First-principles data

formula	symmetry	case	functional	remark	result
the reaction Ir(acac)(CO)2* → Ir(CO)2* + acac* on Ir(111) precovered with 5.6 NH per nm²	-	1.61 nm² cell, acac: acetylacetonate	optB88-vdW//rev-vdW-DF2	the same calculation in rev-vdW-DF2 missed its lab check on clean surfaces' barriers; the layer has a lower arrangement that the search missed; the barrier may be far too high, as the path may not begin at the reactant's lowest pose; the layer rearranges into a higher form than its reference, and a lower one may exist; the search may have missed a lower arrangement of the layer; DFT didn't follow the whole path	activation energy from the adsorbed reactant 1.96 eV; transition-state energy relative to the gas-phase reactant -0.50 eV; ETS(covered) − ETS(clean), both relative to the gas phase 1.29 eV
AlN, layered hexagonal, buckling suppressed by constraint, Y dopant on 8.33% of cation sites	-	wz (0001) in-plane lattice, ε∥ = 0%, 1 SQS, Al₄₄Y₄N₄₈	HSE06 on r²SCAN+rVV10 geometries	this method missed its lab check	calculated band gap (counting any defect levels) 3.82 eV
amorphous Ta₂O₅ with 4.7 OH groups/nm²	-	O atom (in C4H10AlO; bonded to C and Al; accepting an H bond from O) of the adsorbed product of the step O-H* + AlMe2(OiPr) → O-AlMe(OiPr)* + CH4, surface coverage 0.79 nm⁻²	r²SCAN+rVV10	one small patch, and a learned potential made the glass; the surface is metastable, as it has a lower form; the product may have lower forms	d_O-C 1.43 angstrom; d_O-Al 1.74 angstrom; H···acceptor distance of the hydrogen bond accepted from O 1.64 angstrom; height along the surface normal, measured from the adsorbate-free slab's topmost heavy atom 1.1 angstrom
the reaction CHCHNH2* → CHCHNH* + H* on Al-terminated Ni2Al3(10-11)	-	-	harmonic transition-state theory on RPBE//rev-vdW-DF2	-	log₁₀ of the forward rate constant kf (s⁻¹) at 200 °C 6.7; log₁₀ of the forward rate constant kf (s⁻¹) at 300 °C 7.9; log₁₀ of the forward rate constant kf (s⁻¹) at 400 °C 8.9; base-10 logarithm of the per-site reverse rate constant in s⁻¹ at 300 °C and unit coverages -0.9
8-formula-unit perovskite SrZrO₃ cell containing 1 Mg and 2 Nb in place of Zr atoms	-	most stable configuration found, cell and ions fully relaxed, P1̄ symmetry	r²SCAN+rVV10	not checked against measurements	ECN of Mg 5.9; maximum atomic displacement of Mg relative to its ideal position 0.00 angstrom; ⟨Nb–X⟩ bond length 1.991 angstrom; shortest Nb bond length 1.955 angstrom; ECN of Nb 6; maximum atomic displacement of Nb relative to its ideal position 0.00 angstrom
amorphous In-Zn-O with In:Zn = 1:2	-	O atom (neighbours Zn at 1.93 Å (which has 4 O), Zn at 2.02 Å (4 O), In at 2.18 Å (6 O), In at 2.29 Å (4 O); 3.2 Å from the defect) at an O vacancy holding one H (charge -1; as H on metal; the missing O was bonded to 2 In and 2 Zn; nearest metals Zn at 1.9 Å, In at 2.1 Å, In at 2.3 Å, Zn at 2.7 Å and Zn at 3.2 Å)	r2SCAN meta-GGA	not checked against measurements; a learned potential made the glass; it may ionize in a larger cell; metals trap two of the electrons, and in HSE06 such forms are almost never as stable as charge +1; without the cell's charged background, about 0.2 eV higher per unit of positive charge; with the core hole its sign may differ	initial-state O 1s core-level shift (CLS) from the mean O binding energy in the defect-free film -0.22 eV; defect-induced initial-state shift in the O 1s binding energy of the same atom -0.43 eV
one Ar atom on free-standing monolayer 1H-WS2 with a vacancy of one W and three of its S neighbours (cut from the upper face)	-	translocation transition state	HSE06-D3(BJ) on r²SCAN+rVV10 geometries	the defect has reconstructed, with an atom moved to another site	calculated Eg at Γ (77-atom periodic sheet) 1.12 eV
TiSi₂(001) (Strukturbericht C54, clean surface)	-	C atom (in C9H24N3Ti; bonded to 3 H and N; C-N 1.47 Å; one of 2 alike) of reacted Ti(NEtMe)4 (split into C9H24N3Ti (on Si and Ti) and C3H8N (on Ti)), surface coverage 0.64 nm⁻²	PBEsol ΔSCF on r²SCAN+rVV10 geometries	not checked against measurements; the thin slab distorts; the surface is metastable, as it has a lower form; other products may be lower	core-level C 1s binding-energy shift (relative to C bonded to 3 H and N in gaseous Ti(NEtMe)4, a mean over 4 such atoms, after adding the adsorbate-free surface's work function) -1.47 eV
gaseous GaMe2(CF3)	-	name: dimethyl(trifluoromethyl)gallium	binary-encounter-Bethe (BEB) theory on G0W0 levels//ωB97X-D3(BJ)	not checked against measurements	Maxwellian electron-impact ionization rate coefficient at Te = 2 eV 1.6e-16 m³/s; Maxwellian electron-impact ionization rate coefficient at Te = 3 eV 1.6e-15 m³/s; Maxwellian electron-impact ionization rate coefficient at Te = 5 eV 1.3e-14 m³/s; Maxwellian electron-impact ionization rate coefficient at Te = 10 eV 7.9e-14 m³/s
reaction Al(CH3CH(CH2)CH3)(Me-amd)* → Al(Me-amd)* + CH3CH(CH2)CH3* on Al/Cu-terminated θ-CuAl2(101)	-	Me-amd: N,N'-dimethylacetamidinate	r²SCAN+rVV10//rev-vdW-DF2	this method puts whole depositions too far uphill	ΔEr (each adsorbed species calculated separately) 0.01 eV
m-zirconium dioxide	-	Pd replacing Zr, total spin moment of 1 μB in the -1 charge state and 0 μB in the -2 charge state, with a metastable structure in the -1 charge state	HSE06 hybrid DFT	-	configuration coordinate displacement ΔQ for the -1/-2 transition 4.43 amu^½ Å; largest shift in atomic position between the relaxed -1 and -2 charge states 0.36 angstrom
amorphous In-Ga-Zn oxide (In:Ga:Zn = 3:1:1)	-	O atom (bonded to 2 In and 1 Ga; 2.90 Å from the defect) at an O vacancy holding two H (charge +2; as one H on metal and a hydroxyl; the missing O was bonded to 2 In and 1 Ga; nearest metals Ga at 1.7 Å, In at 2.3 Å, In at 2.9 Å, In at 3.3 Å and Zn at 3.4 Å)	LAK on r²SCAN geometries	such values missed their lab check; a learned potential made the glass; includes a lasting rearrangement of the glass	¹⁷O quadrupolar coupling constant C_Q 5.65 MHz
orthorhombic palladium monosilicide	Pnma, no. 62	freestanding 0.86-nm-diameter nanowire oriented along the [001] direction, 24 atoms/cell, cell formula Pd₁₂Si₁₂, 300 K, I ∥ wire axis	PBEsol + non-self-consistent spin-orbit coupling on rescaled r²SCAN geometries	not checked against measurements; partly reconstructed from the ideal cut	conductance in the ballistic limit 2.13 G₀; conductance per unit cross-section in the ballistic limit 0.289 ×10¹⁵ S/m²; ballistic conductance per unit area normalised by its bulk value 0.625; relative conductivity σ/σ_bulk (constant-τ approximation, same τ for both) 0.298
fluorinated anatase TiO2(101), with 10.3 F per nm²	-	reaction TiH* + 3 F* → Ti vacancy + TiHF3(g) at a top Ti atom (originally bonded to 4 O and 2 F), 1.16 nm² cell	HSE06-D3(BJ)//r²SCAN+rVV10	not checked against measurements; a state may be metastable	ΔE_des of the etch product 3.83 eV
CuCl(110)	-	ligand transfer Cl* + BBr3 → Br* + BClBr2, which hands Br to a top Cu atom (originally bonded to 3 Cl), 1.60 nm² cell	RPBE//r²SCAN+rVV10	not checked against measurements; includes a rearrangement after desorption; the ligand ends on another atom; the whole slab distorted, so it may not be the real surface	desorption energy of the volatile product -0.91 eV
bare GaN(101̄0) surface	-	C atom (bonded to 3 H and C) of intact adsorbed EtSH, surface coverage 1.01 nm⁻²	r²SCAN ΔSCF on r²SCAN+rVV10 geometries	not checked against measurements; at best metastable, as a reacted form is lower	C 1s binding energy shift relative to C bonded to 3 H and C in gas-phase ethanethiol -0.37 eV; initial-state part of the C 1s shift (relative to C bonded to 3 H and C in gaseous EtSH) 0.87 eV; final-state (screening) part of the C 1s shift (relative to C bonded to 3 H and C in gaseous EtSH) -1.24 eV
diamond cubic silicon	Fd3̄m, no. 227	Mn interstitial complexed with substitutional Au, charge 0, spin 2, about Cs symmetry, nucleus: Mn with 9 Si at 2.50 to 2.77 Å and 1 Au at 2.54 Å, part of the defect and with the most spin	PBEsol on HSE06 geometries	transition-metal guests' couplings missed their lab check; sensitive to the k-mesh; rough, as it's sensitive to the k-mesh; the orbital term is left out, and may be large	isotropic part of the manganese-55 hyperfine interaction -12.2 MHz; ⁵⁵Mn anisotropic hyperfine coupling b (A∥ = a + 2b) 6.51 MHz
amorphous In-Ga-O with In:Ga = 2:1	-	In atom (bonded to 6 O; 3.16 Å from the defect) at interstitial H (charge -1; as H on metal; nearest metals In at 1.8 Å, In at 2.3 Å, Ga at 2.5 Å, In at 3.2 Å and Ga at 3.5 Å)	HSE06 on r²SCAN geometries	such values missed their lab check, which had only other elements; a learned potential made the glass; usually not the lowest form at this charge	¹¹⁵In nuclear quadrupole coupling constant (C_Q) 227 MHz
reaction Co(tmeda)Cl2* → Co(CH3N(CH2)CH2CH2N(CH3)CH3)Cl2* + H* on Si-terminated CoSi2(111) precovered with 6.1 I per nm²	-	1.49 nm² cell, tmeda: tetramethylethylenediamine	harmonic transition-state theory on rev-vdW-DF2	this method missed its lab check on clean surfaces' barriers; the layer rearranges into a higher form than its reference, and a lower one may exist; the search may have missed a lower arrangement of the layer; the barrier may be too low, as DFT didn't follow the whole path; may be too fast, as any rise to the separated fragments isn't counted	log10(sr) at 300 °C, with sr the reactive sticking coefficient without blocking by the layer -10.2
polar orthorhombic (Pca21) Hf0.5Zr0.5O2 with Sc on 6.25% of the cation sites and P on 6.25% of the cation sites	-	stress-free, one quasi-random Hf14Zr14Sc2P2O64 cell	r²SCAN+rVV10	-	effective coordination number (ECN) of P 4.2; mean interatomic distance from P to its bonded neighbors 1.609 angstrom; effective coordination number (ECN) of O 3.0; mean interatomic distance from O to its bonded neighbors 2.055 angstrom
hexagonal tungsten disulphide	P6₃/mmc, no. 194	polytype 2H, shear plane (0001), shear direction [21̄1̄0], other σij = 0	rev-vdW-DF2	not checked against measurements	shear strain (engineering) at peak stress 7.0 %
amorphous In-Ga-Zn oxide (In:Ga:Zn = 1:2:1)	-	O atom (bonded to 2 In and 1 Zn; to 3 In and 1 Zn without the defect; 3.76 Å from the defect) at interstitial H (charge -1; as a hydroxyl; nearest metals In at 2.6 Å, In at 2.6 Å, Ga at 2.7 Å, Ga at 2.8 Å and Ga at 3.0 Å)	HSE06 on r²SCAN geometries	such values missed their lab check; a learned potential made the glass; metals trap two of the electrons, and in HSE06 such forms are almost never as stable as charge +1; includes a lasting rearrangement of the glass	¹⁷O quadrupolar coupling constant C_Q 5.72 MHz
adsorbate-free Ni(111)	-	etch step NF3(g) → 2 F (each on 3 Ni) + NF (on 3 Ni) (NF3 breaking its N-F bond), 0.83 nm² supercell	rev-vdW-DF2//r²SCAN+rVV10	not checked against measurements	E_ads before reaction (negative = bound) -0.26 eV; reaction energy relative to the separated reactants -4.94 eV
amorphous In2O3	-	O atom (bonded to 4 In at 2.12 to 2.42 Å), defect-free, quenched sample 6	r2SCAN meta-GGA	such values missed their lab check; a learned potential made the glass	¹⁷O quadrupolar coupling constant C_Q 1.67 MHz; η (EFG) 0.24
Ti-for-W substitution at the coincidence interface of Si-terminated 3C-SiC(111) on tetragonal WSi₂(110)	-	areal solute density 1/0.71 nm⁻², commensurate 4:9 surface cells, θ = 0.2°, ε(SiC) = -1.7%, -2.5%	r2SCAN meta-GGA	this method missed its lab check; an idealized interface, with no sites tried inside the SiC; includes a transfer of charge that parted faces wouldn't have	solute-induced change in the work of separation per solute atom in the Rice-Wang model, solute on the SiC side after fracture (negative = embrittling) 1.48 eV; W_sep(segregated) − W_sep(clean) per unit area, solute on the SiC fracture surface 0.33 J/m²
[VF₄(OH)(H₂O)]⁻(aq)	-	doublet state, octahedral geometry	B3LYP-D4/C-PCM with 12 explicit outer waters	-	V–F bond length (avg.) 1.859 angstrom; mean vanadium–oxygen distance for coordinated OH⁻ 1.805 angstrom; V–water bond distance (avg.) 2.144 angstrom; H-bond count with outer waters (solute as donor) 3; total number of HBs accepted from the outer solvating waters 6
unfunctionalized (101̄0) face of ZnO in the wurtzite structure	-	surface Zn atom (bonded to 3 O, and to Cl of the adsorbate; 0.2 Å below the adsorbate-free surface's top heavy atom; one of 2 alike) beside reacted BCl3 (split into BCl2 (on O and Zn) and Cl (on Zn)), surface coverage 0.75 nm⁻²	HSE06 ΔSCF on r²SCAN+rVV10 geometries	its lab check passed, but had no case like this; other products may be lower	EB(Zn 2p3/2) − EB(substrate Zn 2p3/2) 0.70 eV
alpha-quartz silicon dioxide	P3₂21, no. 154	S replacing O complexed with B replacing Si, charge +2, spin 1/2, about C1 symmetry, nucleus: O with 2 Si at 1.62 Å, 2.83 Å from the atom with the most spin	r²SCAN on HSE06 geometries	in a test radical the isotropic part was over 25% off the all-electron value	¹⁷O isotropic hyperfine coupling constant -17.4 MHz; axial component of the ¹⁷O hyperfine tensor, (A∥ − A_iso)/2 -5.59 MHz
MoO₂(OH)-OMoO₂OH + H2C2O4 Mo-O bond-cleavage step in water, on a cluster model of MoO₃	-	3 additional explicit water molecules, 1 M etchant, pathway in which the metal first binds the incoming group	ωB97M-V/SMD//B3LYP-D4	this method missed its lab check; rough, as its top isn't a saddle; the metal has fewer neighbors than in many solids, so may react far more easily than its film; the metal may hold too few waters; ωB97M-V's barriers on metals are below measured ones; forms with a further bridge, which can be much lower, were left out	activation free energy at 25 °C (largest rise from the reactants or any earlier minimum) 33.8 kJ mol⁻¹; log10 of the reaction rate per bond in 1/s from the Eyring equation at 25 °C with 1 M etchant 6.9
2H-aluminum nitride	-	H interstitial complexed with Ca replacing Al, most stable geometry for each charge state	HSE06 hybrid DFT	not checked against measurements	defect relaxation volume in charge state +1 at EF = E_VBM 13.9 Å^3; relaxation volume of the defect with charge +1, electron chemical potential at the CBM 20.9 Å^3; slope of defect formation energy vs. (001) biaxial tensile strain, charge state +1, Fermi level at VBM -201 meV/%; dE_f/dε for uniaxial stress ∥ [100] (ε > 0 in tension, q = +1, EF = E_VBM, min. over orientations) -72 meV/%; strain coefficient of the formation energy (tension positive) for uniaxial loading along [100] with free lateral relaxation, most positive over orientations, charge +1, Fermi level at EV -71 meV/%
cubic indium(III) arsenide	F4̄3m, no. 216	stretched equally in all directions within (100), thickness unconstrained	RPBE	not checked against measurements	ideal biaxial tensile strength σid (first peak in true stress) 7.16 GPa; nominal equibiaxial strain at the stress maximum 20 %
cubic ruthenium aluminide	Pm3̄m, no. 221	vacancy-mediated La diffusion, substitutional on the Al site, paired with V_Al	r2SCAN meta-GGA	a structure wasn't relaxed in its final electronic state; in the lowest pair an atom of Ru has filled the Al vacancy and left its own site empty	Q_Bader(La), lowest-energy state 0.84 e; magnetic moment of La in the lowest-energy state 0 μB; relaxation volume in the lowest-energy state 10.7 Å^3; d_min(La-Ru) in the lowest-energy configuration 2.53 angstrom; d_min(La-Al) in the lowest-energy configuration 2.96 angstrom